Computed values

Within r2SCAN on r2SCAN+rVV10 geometries, an unsupported 2-cation-layer (111) slab cleaved from ferroelectric o-ZrO2 (Pca21) (c as the polar axis, uptake of 4 H2O per surface plus transfer of 1 H⁺ from the positive to the negative surface, cell area 46 Å²) (remark: not checked against measurements; some molecules are loosely bound and turn easily; sensitive to the arrangement of H) is found to have a difference in vacuum energy level, positively poled face minus negatively poled face of 0.64 eV. An O atom (neighbours Ga at 1.86 Å (which has 3 O), Zn at 1.87 Å (4 O), In at 2.06 Å (6 O); 2.84 Å from the defect) at an O vacancy (charge 0; the missing O was bonded to 1 In, 1 Ga and 1 Zn; nearest metals Ga at 1.4 Å, Zn at 1.8 Å, In at 2.2 Å, Zn at 3.0 Å and In at 3.5 Å) in reduced-density amorphous InGaZnO4 (ρ = 5.24 g cm⁻³) (1 eV broadening, energies calibrated against the measured ZnO peak) was studied in LAK with a full core hole on r2SCAN geometries (remark: such values missed their lab check; a learned potential made the glass), where its oxygen K-edge XAS onset (0.25 Mb cross-section threshold) equals 531.86 eV, its O K-edge XAS centroid (528–548 eV) equals 538.53 eV, its position of the 1st of 2 absorption peaks at the O K edge equals 534.0 eV and its O K-edge XAS peak position (peak 2 of 2) equals 539.2 eV. Zn on Si's site next to interstitial F in diamond cubic Si in Fd-3m (charge +1, spin 1, about Cs symmetry, nucleus: Si with 4 Si at 2.34 to 2.36 Å, 6.81 Å from the atom with the most spin, mean of 2 alike) was studied in PBEsol on HSE06 geometries (remark: the ground state is unsure; not fully relaxed; sensitive to the k-mesh; the isotropic part lacks core polarization), where its ²⁹Si a_iso equals -4.89 MHz and its A_dip(²⁹Si) (A∥ = A_iso + 2A_dip) equals -2.08 MHz. Within scalar-relativistic Hartree-Fock, the calcium–tellurium neutral-atom pair in isolation (lowest-lying state found, measured from the free-atom dissociation limit) (remark: not checked against measurements) is found to have an interaction energy ΔE_int at 0.6 Å of 1046.1 eV, an interaction energy ΔE_int at 0.7 Å of 624.3 eV, an interaction energy ΔE_int at 0.8 Å of 398.1 eV, an interaction energy ΔE_int at 0.9 Å of 266.3 eV, an interaction energy ΔE_int at 1 Å of 183.9 eV and an interaction energy ΔE_int at 1.1 Å of 128.4 eV. adsorbed SiHCl3 on Ru(0001) was studied in rev-vdW-DF2 (remark: this method missed its lab check; some starts fell apart, so it may be short-lived), where its adsorption energy E_ads (negative = bound) equals -0.57 eV and its formation energy referenced to gas-phase HCl, SiH4 and H2 equals -2.99 eV. One impact of a neutral 25 eV Ar atom on amorphous SiO2 with 1.4 free OH per nm² (incident along the normal, on a line that passes 1.52 Å from O 3.6 Å below the top and 1.12 Å from O 6.3 Å below the top, slab at 0 K, depths below the host's highest atom, negative above it) was studied in r2SCAN molecular dynamics (remark: the total energy wasn't well conserved; one trajectory, not a mean; a learned potential made the glass), where its kinetic energy of the projectile at t = 37.5 fs equals 19.01 eV, its kinetic energy of the projectile at t = 44.3 fs equals 18.38 eV, its kinetic energy of the projectile at t = 67.5 fs equals 1.88 eV, its kinetic energy of the projectile at t = 129 fs equals 1.20 eV, its kinetic energy of the projectile at t = 250.5 fs equals 1.36 eV and its kinetic energy of the projectile at t = 372 fs equals 1.28 eV. Within RPBE, C at the Σ7 (111) twist grain boundary in fcc Cu (0.86 solute atoms per nm²) (remark: the same calculation in r2SCAN missed its lab check) is found to have a lowest segregation energy E_seg,min with respect to the most stable solute site in bulk Cu (negative if bound) of -0.46 eV. Within transition-state theory on r2SCAN+rVV10, benzenethiol adsorbed on amorphous HfO2 film surface with an areal OH density of 6.7/nm² (1.19 nm² supercell) (remark: not checked against measurements; one patch of a glass that a learned potential made) is found to have an Arrhenius E_des for intact molecular desorption at 250 °C of 0.94 eV, a log10(ν_des / s⁻¹) for desorption of the intact molecule at 250 °C of 17.6, a lg(k_des/s⁻¹), molecular desorption, T = 150 °C of 6.3, a lg(k_des/s⁻¹), molecular desorption, T = 250 °C of 8.5, a lg(k_des/s⁻¹), molecular desorption, T = 350 °C of 9.9 and a lg(k_des/s⁻¹), molecular desorption, T = 450 °C of 11.0.